DFT (PBEsol) predicts that Mn2Ge (space group P63/mmc) ((0001)-plane biaxial strain: +1%, cell clamped out of plane) has a minimum optical phonon frequency ω_min at the Γ point (imaginary modes negative) of 39.36 cm^-1.
PET-MAD-S 1.6 (machine-learned potential) gives CdZn3Se2Te2 (space group Pm) ((010)-plane biaxial strain: -3.6%, cell clamped out of plane) a minimum optical phonon frequency ω_min at the Γ point (imaginary modes negative) of 35.96 cm^-1.